Crystal; System; Functional; Remark; C_Q(¹⁷O) [MHz]
amorphous In-Ga-Zn-O (In:Ga:Zn = 4:2:3); O atom (bonded to 1 In and 2 Ga at 1.86 to 2.18 Å), defect-free, melt-quenched sample 3; LAK on r2SCAN geometries; "such values missed their lab check; a learned potential made the glass"; 4.53